First-principles data

formula; space group; functional; remark; energy difference ΔE with respect to the P63mc phase [meV atom⁻¹]
carborundum; P3m1; HSE06; doubtful: it includes the strain energy of another functional's geometry; 0.85
zinc-blende tungsten mononitride; -; MACE-MPA-0 (machine-learned potential); doubtful; 322.0
AgAsCa; P6̄m2; RPA@r²SCAN; -; 97.70
CuHfSn; P6₃/mmc; PBEsol; -; 9.40